{"formula": "Al2Au", "sg": "Fm-3m", "case": "Ir(Au)", "xc": "r2SCAN", "Bader charge on Ir [e]": -5.01, "local magnetic moment on Ir [Bohr magnetons]": 0, "defect relaxation volume [Å^3]": -2.6, "minimum Ir-Al distance [Å]": 2.52}
{"formula": "bare Ir(111) slab", "case": "surface Ir atom (bonded to 9 Ir, and to Sn of the adsorbate; level with the adsorbate-free surface's top heavy atom) beside intact adsorbed SnCl4, adsorption density 0.98 nm⁻²", "xc": "r2SCAN on r2SCAN+rVV10 geometries", "remark": "partly dissociated, with a bond stretched by over 18%; at best metastable, as a reacted form is lower", "ground-state QTAIM charge of Ir [e]": -0.30, "Bader charge of Ir with the core hole (hole charge included) [e]": -0.43}
{"formula": "NbC", "sg": "Fm-3m", "case": "Ir(Nb)", "xc": "r2SCAN", "Bader charge on Ir [e]": 0.57, "local magnetic moment on Ir [Bohr magnetons]": 0, "defect relaxation volume [Å^3]": -1.8, "minimum Ir-C distance [Å]": 2.23}
{"formula": "an extra Ir atom in amorphous La2Hf2O7", "case": "charge +2, mean over cells' lowest sites", "xc": "r2SCAN", "remark": "a learned potential made the glass", "Bader charge on the Ir atom [e]": 0.87, "net spin magnetization [Bohr magnetons]": 1}
{"formula": "Ir atom inserted into amorphous LaAlO3", "case": "defect charge 0, ensemble average over cells", "xc": "r2SCAN", "remark": "a learned potential made the glass", "Bader charge of Ir at the start of migration [e]": -0.17, "total magnetic moment in the initial state of migration [Bohr magnetons]": 1, "nearest-neighbor distance of Ir in the initial state of migration [Å]": 1.98, "strain energy of the glass in the initial state of migration [eV]": 1.11}
{"formula": "one Ir interstitial in carbon-doped oxide (SiCOH) with a methyl-to-Si ratio of 1/3", "case": "defect charge +2, energetically preferred site of each cell, arithmetic mean over cells", "xc": "r2SCAN", "remark": "the glass is a bond-switching model", "Bader charge on the Ir atom [e]": 0.90, "net spin magnetization [Bohr magnetons]": 1}
{"formula": "Ni2Si", "sg": "Pnma", "case": "Ir on Ni's site, the lowest of the inequivalent sites", "xc": "r2SCAN", "Bader charge on Ir [e]": -1.27, "local magnetic moment on Ir [Bohr magnetons]": 0, "defect relaxation volume [Å^3]": 5.1, "minimum Ir-Si distance [Å]": 2.38, "minimum Ir-Ni distance [Å]": 2.61}
{"formula": "Ru", "sg": "P6_3/mmc", "case": "(0001) cleavage with Ir replacing Ru atoms at the fracture plane, 3.95 Ir atoms/nm² (1 per 4 primitive in-plane cells), charge-neutral supercell, cleavage plane between atomic layers 2.13 Å apart, Ir in the crystal prior to cleavage", "xc": "r2SCAN", "Bader charge on Ir [e]": -0.41, "minimum Ir-Ru distance [Å]": 2.648}